Calculated properties

Within harmonic transition-state theory on r2SCAN+rVV10//rev-vdW-DF2, the reaction Si(CH3)2(OC(CF3)(CHC(CF3)(O)))* → hfac* + Si(CH3)2* on Ru(0001) (hfac: hexafluoroacetylacetonate) (remark: the same calculation in rev-vdW-DF2 missed its lab check on barriers) is found to have a log₁₀ of the forward rate constant kf (s⁻¹) at 200 °C of 8.7, a log₁₀ of the forward rate constant kf (s⁻¹) at 300 °C of 9.6, a log₁₀ of the forward rate constant kf (s⁻¹) at 400 °C of 10.1 and a log₁₀(k_−1/s⁻¹), reverse step, per site with θ = 1 for each reacting adsorbate, T = 300 °C of 8.7. Within harmonic transition-state theory on r2SCAN+rVV10//rev-vdW-DF2, the elementary step SiHOC(CH₃)(CHC(CH₃)(O))(ads) → acac(ads) + SiH(ads) on the Mo(111) surface (acac: acetylacetonate) (remark: the same calculation in rev-vdW-DF2 missed its lab check on barriers; the barrier may be far too high, as the path may not begin at the reactant's lowest pose; no saddle, as the path falls straight to the products) is found to have a log₁₀ of the forward rate constant kf (s⁻¹) at 200 °C of 8.7, a log₁₀ of the forward rate constant kf (s⁻¹) at 300 °C of 9.5, a log₁₀ of the forward rate constant kf (s⁻¹) at 400 °C of 10.0 and a log₁₀(k_−1/s⁻¹), reverse step, per site with θ = 1 for each reacting adsorbate, T = 300 °C of 3.2. *CH₂CH₂CHC → *CHCH₂CHC + *H over Ir(211) was studied in harmonic transition-state theory on optB88-vdW//rev-vdW-DF2 (remark: the same calculation in rev-vdW-DF2 missed its lab check on barriers), where its log₁₀ of the forward rate constant kf (s⁻¹) at 200 °C equals 9.5, its log₁₀ of the forward rate constant kf (s⁻¹) at 300 °C equals 10.1, its log₁₀ of the forward rate constant kf (s⁻¹) at 400 °C equals 10.5 and its log₁₀(k_−1/s⁻¹), reverse step, per site with θ = 1 for each reacting adsorbate, T = 300 °C equals 6.8. splitting of CCHC(O)CHC* into co-products CCHCO* and CHC* on the (211) face of rhodium was studied in harmonic transition-state theory on rev-vdW-DF2 (remark: this method missed its lab check on barriers), where its log₁₀ of the forward rate constant kf (s⁻¹) at 200 °C equals 8.0, its log₁₀ of the forward rate constant kf (s⁻¹) at 300 °C equals 8.9, its log₁₀ of the forward rate constant kf (s⁻¹) at 400 °C equals 9.6 and its log₁₀(k_−1/s⁻¹), reverse step, per site with θ = 1 for each reacting adsorbate, T = 300 °C equals 2.0. the reaction HI* + O* → OH* + I* on Ni/Si-terminated NiSi(010) (axes b < a < c) was studied in harmonic transition-state theory on r2SCAN+rVV10//rev-vdW-DF2 (remark: the same calculation in rev-vdW-DF2 missed its lab check on barriers; a lower minimum lies just before the saddle), where its 200 °C forward rate constant per site at unit coverages, log10(k/s⁻¹) equals 11.5, its 300 °C forward rate constant per site at unit coverages, log10(k/s⁻¹) equals 11.6 and its 400 °C forward rate constant per site at unit coverages, log10(k/s⁻¹) equals 11.7. bond scission in SiHF₃* yielding SiF₃* + H* on hexagonal MoSi₂(101̄1) terminated by Si atoms was studied in harmonic transition-state theory on rev-vdW-DF2 (remark: this method missed its lab check on barriers; the saddle is mainly another motion than the bond's breaking), where its log₁₀ of the forward rate constant kf (s⁻¹) at 200 °C equals 6.9, its log₁₀ of the forward rate constant kf (s⁻¹) at 300 °C equals 7.7, its log₁₀ of the forward rate constant kf (s⁻¹) at 400 °C equals 8.2, its log₁₀(k_−1/s⁻¹), reverse step, per site with θ = 1 for each reacting adsorbate, T = 300 °C equals 2.2 and its reactive sticking coefficient at 300 °C (log10) equals -5.7.